Computed values

crystal; symmetry; case; functional; remark; result
Cu; Fm3̄m, no. 225; vacancy-trapped argon, 1 bar Ar, equilibrium vacancies, compound phases excluded; RPBE on rescaled r2SCAN geometries; not checked against measurements; "base-10 logarithm of the solid solubility of argon at 100 °C in atoms per matrix atom -85.2; base-10 logarithm of the solid solubility of argon at 400 °C in atoms per matrix atom -50.0; base-10 logarithm of the solid solubility of argon at 800 °C in atoms per matrix atom -33.7"
HF₂⁻ attack on the H-rich nitride or polysilazane model cluster SiH₃-NHSiH₃ in water with rupture of the Si–N bond; -; 3 extra explicit H2O, [etchant] = 1 M, associative pathway; ωB97M-V/C-PCM//B3LYP-D4; this method missed its lab check; "relative Gibbs energy of the pre-reactive complex (25 °C, separated reactants as zero) 31.2 kJ/mol; G(TS1) − G(separated reactants) for Si–F bond formation with H transfer at 25 °C 54.4 kJ/mol; ΔG of the adduct intermediate with respect to the separate reactants at 25 °C 4.8 kJ/mol; relative Gibbs energy of the post-reaction complex (25 °C, separated reactants as zero) -22.3 kJ/mol"
α-quartz SiO₂; -; F_O–Fᵢ pair, charge state 0, C1 symmetry; RPBE at r2SCAN's lattice; -; "shortest F–Si bond length at the defect 1.596 angstrom; length of the 2nd shortest F–Si bond at the defect center 1.607 angstrom"
gas-phase dissociation AlH3(NMe3)⁺ → AlH2(NMe3)⁺ + H; -; -; ωB97M-V//ωB97X-D3(BJ); not checked against measurements; ΔE_diss(0 K) 0.31 eV
β-Si₃N₄; -; Zn_Si defect, net magnetization 1 μB (q = -1), 0 μB (q = -2); DD-r2SCAN; -; "mass-weighted displacement ΔQ between charge states -1 and -2 1.18 amu^½ Å; largest shift in atomic position between the relaxed -1 and -2 charge states 0.10 angstrom"
the aqueous conversion of [Bi(H3SiO4)(H2O)7]²⁺ (dodecahedral, singlet, ligand bound by 1 O, protonated at O ×3) to [Bi(H3SiO4)(H2O)6]²⁺ (pentagonal bipyramidal, singlet, ligand bound by 1 O, protonated at O ×3); -; "balanced by liquid water; ligand, in any protonation state: silicate"; LC-ωPBE-D3(BJ)/SMD//B3LYP-D4 with no outer waters; not checked against measurements; standard Gibbs free energy change at 25 °C 0.4 kJ/mol
theta-Al2O3; C2/m; vacancy of Al, charge +1, spin 1, on the Al site with 4 O at a mean 1.77 Å, about C1 symmetry, nucleus: Al with 6 O at 1.84 to 2.00 Å, 1.89 Å from the atom with the most spin, mean of 2 alike; HSE06; the state is in doubt; "²⁷Al C_Q 3.55 MHz; electric field gradient asymmetry parameter 0.38; net spin within the atom's Voronoi cell -0.005 electrons; PAW-sphere s spin population of the atom -0.003 electrons; site-projected net spin of p character (PAW sphere) -0.005 electrons; d-projected spin magnetization within the atom's PAW sphere -0.001 electrons"
reaction Mo((CH3)3CN)2Cl2* → Mo((CH3)3CN)Cl2* + (CH3)3CN* on Mo(110); -; -; r2SCAN+rVV10//rev-vdW-DF2; "this method puts whole depositions too far uphill; a bond is so stretched that an adsorbate may be little more than its pieces"; reaction energy relative to isolated adsorbed species, without coadsorbate interactions -0.64 eV
amorphous Ga-Zn oxide (Ga:Zn = 5:1); -; Ga atom (bonded to 5 O at 1.89 to 1.94 Å), defect-free, quenched sample 2; HSE06 on r2SCAN geometries; "such values missed their lab check; a learned potential made the glass"; ⁷¹Ga quadrupole coupling constant (C_Q) 14.5 MHz
reaction H₂O₂ + Al(OH)₂(NHAl(OH)₂(H₂O))(H₂O) → Al(OH)₂(OOH)(H₂O) + Al(OH)₂(NH₂)(H₂O) in water; -; 1 M undissociated species in pure water, implicit solvent only; ωB97M-V/C-PCM//B3LYP-D4; checked against only a few measurements; reaction free energy at 25 °C -14.1 kJ/mol
amorphous In-Zn oxide (In:Zn = 1:3); -; "O atom (bonded to 1 In and 3 Zn; 3.35 Å from the defect) at interstitial H (charge -1; as a hydroxyl; nearest metals Zn at 2.3 Å, Zn at 2.3 Å, Zn at 2.4 Å, Zn at 2.5 Å and Zn at 2.7 Å)"; r²SCAN; "such values missed their lab check; a learned potential made the glass; it may ionize in a larger cell; metals trap two of the electrons, and in HSE06 such forms are almost never as stable as charge +1; includes a lasting rearrangement of the glass"; "C_Q(¹⁷O) 2.02 MHz; quadrupolar asymmetry parameter η_Q 0.46"
N on O's site in amorphous In-Ga-Zn oxide (In:Ga:Zn = 2:1:2); -; at an O site originally bonded to Zn at 1.93 Å, Zn at 1.93 Å, In at 2.16 Å, In at 2.22 Å, Fermi level at the conduction band minimum, against ½N2 and ½O2; DD-PBE0; "a learned potential made the glass; not checked against measurements, and a related check on crystals missed; one site in one model"; "E_f (q = +1) 6.27 eV; E_f (q = -1) 3.63 eV"
the transition state of the gas-phase protolysis Ru(EtCp)(dmpd) + HI → Ru(EtCp)I + Hdmpd; -; "singlet path, step 2 of 2; Hdmpd: 2,4-dimethyl-1,3-pentadiene, dmpd: 2,4-dimethylpentadienyl"; ωB97X-D3(BJ); -; "r_H–C (bond formed during the reaction) 1.12 angstrom; H-C MBO (bond formed on reaction) 0.84"
an isolated pair of neutral K and Ca atoms; -; lowest electronic state found, relative to the separate atoms; scalar-relativistic MP2; not checked against measurements; "interatomic potential at 1.8 Å 8.450 eV; interatomic potential at 2 Å 5.352 eV; interatomic potential at 2.2 Å 3.636 eV; interatomic potential at 2.4 Å 2.564 eV; interatomic potential at 2.6 Å 1.798 eV; interatomic potential at 2.8 Å 1.217 eV"
clean Ru(0001); -; "surface Ru atom (bonded to 9 Ru, and to O of the adsorbate; level with the adsorbate-free surface's top heavy atom) beside reacted SOCl2 (split into OS (on Ru) and 2 × Cl (on Ru)), surface concentration Γ = 0.99 nm⁻²"; r2SCAN+rVV10; other products may be lower; "shortest Ru-Ru bond distance 2.59 angstrom; upper end of the Ru–Ru bond-length range 2.74 angstrom; interatomic distance of the Ru-O bond (substrate to adsorbate) 2.05 angstrom"
RuAl(110) (clean surface); -; intact adsorbed MoF6, surface concentration Γ = 1.00 nm⁻²; r2SCAN on r2SCAN+rVV10 geometries; "partly dissociated, with a bond stretched by over 18%; at best metastable, as a reacted form is lower"; WF after adsorption 5.71 eV
indium vacancy with incorporated hydrogen near the interface between amorphous HfO₂ and the amorphous In₃GaZn₂O₈ beneath it; -; 3.2 Å into the a-In₃GaZn₂O₈ from interface 1; TASK; "one site in one model; the glass itself may hold the carrier; includes a wider rearrangement of the stack; the same calculation in HSE06 missed its lab check"; (+2/+1) charge transition level above the VBM of amorphous In₃GaZn₂O₈ 0.12 eV
gaseous CuS; -; name: copper monosulfide; ωB97M-V//ωB97X-D3(BJ); -; multiplicity of the most stable spin state 2
gas-phase reaction MgCp(NMe2) → MgCp + NMe2; -; -; ωB97M-V//PBE0-D3(BJ); not checked against measurements; "bond strength as the dissociation enthalpy at T = 298 K 287.8 kJ/mol; ΔG (298 K, 1 bar) 236 kJ/mol; ΔG (500 K, 1 bar) 199 kJ/mol; ΔG (700 K, 1 bar) 163 kJ/mol"
hafnon (HfSiO₄); -; N_O–Hᵢ pair, charge -1, spin 1/2, about C1 symmetry, nucleus: H with 1 N at 1.03 Å and 1 Hf at 2.39 Å, part of the defect, 2.98 Å from the atom with the most spin; HSE06; this charge is never the stable one; "A_iso(¹H) 1.91 MHz; T(¹H) (A∥ = A_iso + 2T) 3.33 MHz; net spin within the atom's Voronoi cell 0.013 electrons"
Au(111) with 0.9 Cl per nm² on its terrace; -; etch step *AuCl2 + *Cl → AuCl3(g) (the Au is an adatom, and takes Cl from the terrace), 1.16 nm² cell; RPBE//r2SCAN+rVV10; not checked against measurements; "ΔE_rxn (to separated products) 1.81 eV; reaction energy to the adsorbed product in its lowest form found 0.57 eV; desorption energy of the gaseous product relative to its most stable adsorbed state found 1.24 eV"
surface reaction CH₂CHC_ads → CHCHC_ads + H_ads on Al₃Sc(111), Al/Sc termination; -; -; r2SCAN+rVV10//rev-vdW-DF2; the same calculation in rev-vdW-DF2 missed its lab check; E_a from the adsorbed reactant 0.57 eV
the Σ3 (55-7)/(-1-13)[1-10] asymmetric tilt grain boundary in diamond-cubic Si; -; -; r²SCAN; "a lower structure may exist; the boundary was relaxed in a higher electronic state"; largest cavity radius, center to nearest nucleus 3.09 angstrom
gas-phase dissociation Mg(vinyl)Cl → MgCl + C2H3; -; -; r2SCAN-D4//ωB97X-D3(BJ); not checked against measurements; bond cleavage energy at 0 K 2.74 eV